Computed values

Q: What does r²SCAN give for CrRh (Pmma, orthorhombic) (at 2 GPa)?
A: The unit-cell parameter a is 4.145 Å, the unit-cell edge length b is 2.633 Å, the c-axis lattice parameter is 4.570 Å, the ρ is 10.31 g/cc, the average nearest-neighbor distance is 2.546 Å and the shortest Cr–neighbor distance in the first coordination shell is 2.540 Å.